HSE06 on r2SCAN geometries gives the (110) antiphase boundary in indium antimonide in F-43m, no. 216 (with in-plane displacement from the ideal configuration, normal strain ε⊥ = −3%, including work against constant σ⊥) (remark: not checked against measurements; the cell has little or no gap) a planar fault energy of 236 mJ/m². HSE06 on r2SCAN geometries predicts that the extrinsic stacking fault (ESF) on (111) in boron nitride in F-43m, no. 216 (remark: not checked against measurements) has a planar fault energy of 191 mJ/m². PBEsol on r2SCAN geometries gives the inversion domain boundary of the type IDB* on (10-10) in AlN in P63mc (under 3% compressive strain along the plane's normal, counting the work against that constant stress) (remark: not checked against measurements) a planar fault energy of 288 mJ/m². HSE06 on r2SCAN geometries gives the (10-10) IDB* in gallium nitride in P6_3mc, no. 186 (in-plane biaxial strain of −2% (negative = compressive)) (remark: not checked against measurements) a planar fault energy of 390 mJ/m². PBEsol on r2SCAN geometries gives the I₂ fault on (0001) in hcp Ru0.833Ir0.167 solid solution with random site occupancy (in the absence of segregation) (remark: the same calculation in r2SCAN missed its lab check) an excess energy of the fault per unit area of 573 mJ/m². r²SCAN gives the intrinsic SF on (111) in gallium antimonide in F-43m, no. 216 a planar fault energy of 48.8 mJ/m² and an unrelaxed fault energy of 50.2 mJ/m². RPBE on r2SCAN geometries predicts that the intrinsic SF on (111) in copper in Fm-3m, no. 225 (εxx = εyy = +2%, with x and y in the plane) (remark: not checked against measurements) has a planar fault energy of 44.1 mJ/m². r²SCAN gives the single Shockley fault with Zhdanov notation (3,1) on (0001) in silicon carbide in P6_3mc, no. 186 (n-type 4H, Zhdanov symbol counted toward the Si-face, n = 10×10²⁰ cm⁻³ free carriers) (remark: not checked against measurements) a planar fault energy of -38.6 mJ/m². r²SCAN gives the (110) antiphase boundary in boron arsenide in F-43m, no. 216 (after in-plane rigid-body translation from the ideal configuration) (remark: not checked against measurements) a planar fault energy of 314 mJ/m². RPBE on r2SCAN geometries gives the inclusion of four hexagonally stacked layers on (111) in Pb in Fm-3m (both faces together) (remark: not checked against measurements) a planar fault energy of 103 mJ/m². RPBE on r2SCAN geometries predicts that the (110)-plane stacking fault in molybdenum disilicide in I4/mmm, no. 139 (fault vector 1/4[1-11], 3% tensile strain normal to the plane, including work against the constant stress) (remark: the same calculation in r2SCAN missed its lab check) has a planar fault energy of 362 mJ/m². PBEsol on r2SCAN geometries predicts that the coherent twin boundary on (111) in GaP in F-43m (a rotation twin, with 10×10²⁰ free electrons per cm³) (remark: not checked against measurements) has a planar fault energy of 9.5 mJ/m². LDA on r2SCAN geometries predicts that the twin lamella with a thickness of 3d (d = interplanar spacing) on (111) in boron phosphide in F-43m, no. 216 (upper and lower faces combined) (remark: not checked against measurements) has a planar fault energy of 0.5 mJ/m². PBEsol on r2SCAN geometries predicts that the coherent twin interface on the (111) plane in carbon in Fd-3m, no. 227 (p = 10×10²⁰ cm⁻³) (remark: not checked against measurements) has a planar fault energy of 96.6 mJ/m². r²SCAN predicts that the intrinsic SF on (111) in aluminum arsenide in F-43m, no. 216 (p = 10×10²⁰ cm⁻³) (remark: not checked against measurements) has a planar fault energy of 22.8 mJ/m². HSE06 on r2SCAN geometries predicts that the four-layer cubic inclusion on (0001) in silicon in P6_3/mmc, no. 194 (upper and lower faces combined) (remark: not checked against measurements) has a planar fault energy of -131 mJ/m². PBEsol on r2SCAN geometries gives the coherent twin interface on the (111) plane in zinc selenide in F-43m, no. 216 (rotation twin, 3% tensile strain normal to the plane, including the work done against that constant stress) (remark: not checked against measurements) a planar fault energy of 6.5 mJ/m². PBEsol on r2SCAN geometries gives the deformation-type intrinsic stacking fault (I2) on (0001) in indium nitride in P6_3mc, no. 186 (p = 2×10²⁰ cm⁻³) (remark: not checked against measurements) a planar fault energy of 67.8 mJ/m². PBEsol on r2SCAN geometries gives the intrinsic stacking fault on (111) in AlSb in F-43m (under 3% compressive strain along the plane's normal, counting the work against that constant stress) (remark: not checked against measurements) a planar fault energy of 33.7 mJ/m². RPBE on r2SCAN geometries gives the superlattice intrinsic stacking fault on (111) in Cu3Pd in Pm-3m (with a shift of 1/3[-1-12]) (remark: the same calculation in r2SCAN missed its lab check) a planar fault energy of -20.7 mJ/m². RPBE on r2SCAN geometries gives the I3 (T2) stacking fault on (0001) in Sc in P63/mmc (remark: not checked against measurements) a planar fault energy of 158 mJ/m². PBEsol on r2SCAN geometries gives the coherent twin interface on the (111) plane in scandium trialuminide in Pm-3m, no. 221 (in-plane biaxial strain of −2% (negative = compressive)) (remark: not checked against measurements) a planar fault energy of 110 mJ/m². PBEsol on r2SCAN geometries predicts that the intrinsic SF on (111) in indium phosphide in F-43m, no. 216 (εzz = +3% (z ∥ plane normal), enthalpy at the corresponding fixed σzz) (remark: not checked against measurements) has a planar fault energy of 15.8 mJ/m². LDA on r2SCAN geometries gives the twin lamella with a thickness of 3d (d = interplanar spacing) on (111) in gallium arsenide in F-43m, no. 216 (upper and lower faces combined) (remark: not checked against measurements) a planar fault energy of 47.6 mJ/m².